Calculated properties

Compound	Case	Theory	Shortest bond length of Na at its most favourable position at the domain wall [Å]	Bader charge on Na at the lowest-energy domain-wall site [e]	Distance from Na to its nearest bonded neighbor in the preferred domain [Å]	net atomic charge of Na from Bader analysis, preferred domain [e]
sodium impurity occupying the lead site at a head-to-tail 90° domain wall parallel to (101) in the tetragonal phase of PbTiO3	charge -1, defect at (0, 0, 0) of the non-polar parent's cell, one defect per 89 Å² of wall	r2SCAN+rVV10	2.48	0.90	2.48	0.90